the gas-phase ligand exchange RhCl3 + GeH4 → RhHCl2 + GeH3Cl / CCSD(T)//ωB97X-D3(BJ) (remark: not checked against measurements; a ground state's spin is unsure; a lower saddle may exist; its basis overbinds saddles with such heavy atoms, so the barrier is probably too low) / singlet TS enthalpy at 298 K with respect to the isolated reactants (step 2 of 2): -91.1 kJ/mol
the gas-phase insertion CuI + SiF2 → Cu(SiF2I) / CCSD(T)//ωB97X-D3(BJ) (remark: the same calculation in ωB97M-V missed its lab check on activation energies; part of the path wasn't followed, so the barrier may be higher; its basis overbinds saddles with such heavy atoms, so the barrier is probably too low) / enthalpy of the singlet transition state relative to the separated reactants at 298 K: -86.4 kJ/mol
gas-phase ligand exchange between Co(acac)2 and SiCl4 yielding Co(acac)Cl and SiCl3OC(CH3)(CHC(CH3)(O)), acac: acetylacetonate / r2SCAN-D4//ωB97X-D3(BJ) (remark: not checked against measurements) / quartet-path TS enthalpy at 298 K, elementary step 2 of 2, from separated reactants: 10.2 kJ/mol
the gas-phase ligand exchange TaH3Cp2 + AlCl3 → TaH3CpCl + AlCpCl2 / ωB97M-V//ωB97X-D3(BJ) (remark: not checked against measurements) / singlet TS enthalpy at 298 K with respect to the isolated reactants (step 1 of 2): 85.9 kJ/mol
gas-phase ligand-exchange reaction W(CH3)3F3 + Al(CH3)3 → W(CH3)4F2 + Al(CH3)2F / PW6B95-D3(BJ)//ωB97X-D3(BJ) (remark: not checked against measurements) / singlet TS enthalpy at 298 K with respect to the isolated reactants (step 1 of 2): -53.7 kJ/mol
the gas-phase ligand exchange SnCl2 + Al(C2H5)3 → Sn(C2H5)Cl + Al(C2H5)2Cl / ωB97M-V//ωB97X-D3(BJ) (remark: not checked against measurements) / singlet TS enthalpy at 298 K with respect to the isolated reactants (step 2 of 2): -75.2 kJ/mol
gas-phase ligand exchange MoH2(EtCp)2 + AlH3 → MoH3(EtCp) + AlH2(EtCp) / PBE0-D3(BJ)//ωB97X-D3(BJ) (remark: not checked against measurements) / singlet TS enthalpy at 298 K with respect to the isolated reactants (step 2 of 2): -0.3 kJ/mol
gas-phase ligand-exchange reaction HfCl4 + SiF4 → HfCl3F + SiClF3 / PW6B95-D3(BJ)//ωB97X-D3(BJ) (remark: not checked against measurements; part of the path wasn't followed, so the barrier may be higher) / enthalpy of the singlet transition state relative to the separated reactants at 298 K: 61.4 kJ/mol